Simulation summary

NH2-terminated α-cristobalite SiO2(101) (4.9 NH2/nm²), band of the antisymmetric N-H stretch of weakly hydrogen-bonded NH2 bonded to Si (2 modes per cell) at the reacting site after the step N-H* + HfCl4 → N-HfCl3* + HCl, 1.6 nm² cell
functional: HSE06-D3(BJ)
remark: one of several forms of this termination; the product may have lower forms
average length of the bonds undergoing the stretching vibration: 1.010 angstrom